Calculated properties

With rev-vdW-DF2, we obtain for an ordered monolayer of the phosphonic acid C8H19O3P (R-PO(OH)2 → RPO3H* + H*, R = octyl, H* on a surface anion) on bare tetragonal SrTiO3(001), SrO-ended (4.95 molecules per nm², 3 per cell) (remark: this kind of calculation missed its lab check) a monolayer thickness (top atom of the uncoated surface to top atom of the molecules, excluding H) of 12.5 angstrom.
Calculations on an ordered monolayer of the alcohol C10H5F17O (R-OH → RO* + H*, R = 1H,1H,2H,2H-perfluorodecyl, H* on a surface anion) on unfunctionalized AlN(101̄0) (3.24 molecules per nm², 1 per cell) with rev-vdW-DF2 (remark: this kind of calculation missed its lab check) yield a monolayer thickness (top atom of the uncoated surface to top atom of the molecules, excluding H) of 12.9 angstrom.
Calculations on an ordered monolayer of the phosphonic acid C8H19O3P (R-PO(OH)2 → RPO3H* + H*, R = octyl, H* on a surface anion) on clean hexagonal La₂O₃(0001) (4.99 molecules per nm², 2 per cell) with rev-vdW-DF2 (remark: this kind of calculation missed its lab check; protons moved, so the layer isn't quite the equation's product; includes a rearrangement of the surface) yield a monolayer thickness (top atom of the uncoated surface to top atom of the molecules, excluding H) of 13.0 angstrom.
With rev-vdW-DF2, we obtain for an ordered monolayer of the thiol C11H25NS (R-SH → RS* + ½ H2, R = 11-aminoundecyl) on unfunctionalized RuAl(110) (3.99 molecules per nm², 1 per cell) (remark: this kind of calculation missed its lab check; r2SCAN+rVV10's magnetism here may be an artefact) a monolayer thickness (top atom of the uncoated surface to top atom of the molecules, excluding H) of 12.6 angstrom.
Calculations on an ordered monolayer of the carboxylic acid C12H25NO2 (R-COOH → RCOO* + ½ H2, R = 11-aminoundecyl) on clean Ir(111) (5.24 molecules per nm², 1 per cell) with rev-vdW-DF2 (remark: this kind of calculation missed its lab check) yield a monolayer thickness (top atom of the uncoated surface to top atom of the molecules, excluding H) of 16.1 angstrom.
With rev-vdW-DF2, we obtain for an ordered monolayer of the phosphonic acid C6H7O3P (R-PO(OH)2 → RPO3* + H2, R = phenyl) on clean Al(111) (4.84 molecules per nm², 2 per cell) (remark: this kind of calculation missed its lab check; the molecules pull a cation off the surface, and may etch it) a monolayer thickness (top atom of the uncoated surface to top atom of the molecules, excluding H) of 8.1 angstrom.
With rev-vdW-DF2, we obtain for an ordered monolayer of the thiol C11H24OS (R-SH → RS* + H*, R = 11-hydroxyundecyl, H* on a surface anion) on bare TiO₂(110) in the rutile structure (5.23 molecules per nm², 2 per cell) (remark: this kind of calculation missed its lab check; sensitive to the slab's thickness; not every molecule is bonded to the surface; protons moved, so the layer isn't quite the equation's product) a monolayer thickness (top atom of the uncoated surface to top atom of the molecules, excluding H) of 15.3 angstrom.
With rev-vdW-DF2, we obtain for an ordered monolayer of the amine C8H19N (R-NH2 → RNH2*, R = octyl) on clean Pd(111) (3.81 molecules per nm², 1 per cell) (remark: this kind of calculation missed its lab check; r2SCAN+rVV10's magnetism here may be an artefact) a monolayer thickness (top atom of the uncoated surface to top atom of the molecules, excluding H) of 8.7 angstrom.
Calculations on an ordered monolayer of the aminosilane C14H16F17NSi (O-H* + R-SiMe2(NMe2) → O-SiMe2R* + HNMe2, R = 1H,1H,2H,2H-perfluorodecyl) on 4H-SiC(0001) with one OH on every top-layer Si atom (2.44 molecules per nm², 1 per cell) with rev-vdW-DF2 (remark: this kind of calculation missed its lab check; on the hexagonally stacked one of this polytype's two terraces) yield a monolayer thickness (top atom of the uncoated surface to top atom of the molecules, excluding H) of 11.9 angstrom.
With rev-vdW-DF2, we obtain for an ordered monolayer of the phosphonic acid C11H26NO3P (R-PO(OH)2 → RPO3H* + H*, R = 11-aminoundecyl, H* on a surface anion) on bare GaN(10-10) (4.06 molecules per nm², 2 per cell) (remark: this kind of calculation missed its lab check; protons moved, so the layer isn't quite the equation's product) a monolayer thickness (top atom of the uncoated surface to top atom of the molecules, excluding H) of 14.1 angstrom.
Calculations on an ordered monolayer of the sulfonic acid C4H10O3S (R-SO3H → RSO3* + ½ H2, R = butyl) on clean Au(111) (3.92 molecules per nm², 2 per cell) with rev-vdW-DF2 (remark: this kind of calculation missed its lab check; without the herringbone reconstruction) yield a monolayer thickness (top atom of the uncoated surface to top atom of the molecules, excluding H) of 6.8 angstrom.
Calculations on an ordered monolayer of the amine C10H6F17N (R-NH2 → RNH2*, R = 1H,1H,2H,2H-perfluorodecyl) on bare Re(0001) (2.54 molecules per nm², 1 per cell) with rev-vdW-DF2 (remark: this kind of calculation missed its lab check) yield a monolayer thickness (top atom of the uncoated surface to top atom of the molecules, excluding H) of 11.4 angstrom.
With rev-vdW-DF2, we obtain for an ordered monolayer of the phosphonic acid C11H25O3P (R-PO(OH)2 → RPO3H* + ½ H2, R = undecyl) on bare Pt(111) (4.28 molecules per nm², 2 per cell) (remark: this kind of calculation missed its lab check) a monolayer thickness (top atom of the uncoated surface to top atom of the molecules, excluding H) of 14.3 angstrom.
Calculations on an ordered monolayer of the thiol C10H5F17S (R-SH → RS* + ½ H2, R = 1H,1H,2H,2H-perfluorodecyl) on bare WC(0001), ending in W (2.28 molecules per nm², 1 per cell) with rev-vdW-DF2 (remark: this kind of calculation missed its lab check) yield a monolayer thickness (top atom of the uncoated surface to top atom of the molecules, excluding H) of 10.3 angstrom.
With rev-vdW-DF2, we obtain for an ordered monolayer of the sulfonic acid C4H10O3S (R-SO3H → RSO3* + H*, R = butyl, H* on a surface anion) on bare monoclinic HfO₂(1̄11) substrate (2.29 molecules per nm², 1 per cell) (remark: this kind of calculation missed its lab check) a monolayer thickness (top atom of the uncoated surface to top atom of the molecules, excluding H) of 3.4 angstrom.
Calculations on an ordered monolayer of the alcohol C4H10O (R-OH → RO* + H*, R = butyl, H* on a surface anion) on unfunctionalized RuO₂(110) (5.1 molecules per nm², 2 per cell) with rev-vdW-DF2 (remark: this kind of calculation missed its lab check; r2SCAN+rVV10's magnetism here may be an artefact; protons moved, so the layer isn't quite the equation's product; without spin, though the layer may be magnetic) yield a monolayer thickness (top atom of the uncoated surface to top atom of the molecules, excluding H) of 5.3 angstrom.
Calculations on an ordered monolayer of the phosphonic acid C10H6F17O3P (R-PO(OH)2 → RPO3* + H2, R = 1H,1H,2H,2H-perfluorodecyl) on bare Ta(110) (2.61 molecules per nm², 1 per cell) with rev-vdW-DF2 (remark: this kind of calculation missed its lab check) yield a monolayer thickness (top atom of the uncoated surface to top atom of the molecules, excluding H) of 12.3 angstrom.
Calculations on an ordered monolayer of the sulfonic acid C18H38O3S (R-SO3H → RSO3* + H*, R = octadecyl, H* on a surface anion) on alpha-phase Al₂O₃ with a clean exposed (11̄02) plane (2.74 molecules per nm², 2 per cell) with rev-vdW-DF2 (remark: this kind of calculation missed its lab check) yield a monolayer thickness (top atom of the uncoated surface to top atom of the molecules, excluding H) of 13.7 angstrom.
With rev-vdW-DF2, we obtain for an ordered monolayer of the thiol C11H22S (R-SH → RS* + ½ H2, R = undec-10-enyl) on unfunctionalized NiAl(110) (3.46 molecules per nm², 2 per cell) (remark: this kind of calculation missed its lab check) a monolayer thickness (top atom of the uncoated surface to top atom of the molecules, excluding H) of 10.1 angstrom.
With rev-vdW-DF2, we obtain for an ordered monolayer of the thiol C8H18S (R-SH → RS* + H*, R = octyl, H* on a surface anion) on bare monoclinic ZrO₂(001) substrate (2.48 molecules per nm², 2 per cell) (remark: this kind of calculation missed its lab check; includes a rearrangement of the surface) a monolayer thickness (top atom of the uncoated surface to top atom of the molecules, excluding H) of 5.7 angstrom.
With rev-vdW-DF2, we obtain for an ordered monolayer of the thiol C12H23F3S (R-SH → RS* + H*, R = 12,12,12-trifluorododecyl, H* on a surface anion) on bare SnO₂(110) in the rutile structure (4.66 molecules per nm², 2 per cell) (remark: this kind of calculation missed its lab check; sensitive to the slab's thickness) a monolayer thickness (top atom of the uncoated surface to top atom of the molecules, excluding H) of 14.7 angstrom.
Calculations on an ordered monolayer of the amine C4H11N (R-NH2 → RNH2*, R = butyl) on Ta-terminated (0001) face of θ-TaN (5.38 molecules per nm², 2 per cell) with rev-vdW-DF2 (remark: this kind of calculation missed its lab check) yield a monolayer thickness (top atom of the uncoated surface to top atom of the molecules, excluding H) of 6.9 angstrom.